According to HSE06, a Cd dopant on a Sn site in rutile stannic oxide (charge +1, spin 3/2, about C1 symmetry, nucleus: Sn with 6 O at 2.01 to 2.11 Å, 2.11 Å from the atom with the most spin, mean of 2 alike) (remark: the isotropic part lacks core polarization) has a principal ¹¹⁹Sn hyperfine value (smallest in size) of 82.9 MHz, a principal ¹¹⁹Sn hyperfine value (middle in size) of 84.9 MHz and a principal ¹¹⁹Sn hyperfine value (largest in size) of 89.0 MHz.